## zinc-blende GaAs, vanadium on the Ga site, lowest-energy configuration for each charge state
DD-r2SCAN results
diagonal component of the isotropic elastic dipole tensor, P11 = P22 = P33 (charge state 0, positive for lattice expansion): 1.1 eV

## cubic BAs [F-43m], interstitial Ti, in the lowest form on its migration path
r2SCAN results
remark: not checked against measurements
isotropic elastic dipole in charge state +1 with the Fermi level at the VBM (positive for lattice expansion): 15.5 eV

## zinc-blende ZnS, Cl interstitial defect, at the energy minimum of the migration path
HSE06 results
remark: not checked against measurements
isotropic elastic dipole in charge state -1 with the Fermi level at the VBM (positive for lattice expansion): 12.8 eV

## zinc-blende ZnSe [F4̄3m], Cl on the Se site, lowest-energy configuration for each charge state
DD-r2SCAN results
remark: not checked against measurements
isotropic elastic dipole in charge state +1 with the Fermi level at the VBM (positive for lattice expansion): 2.1 eV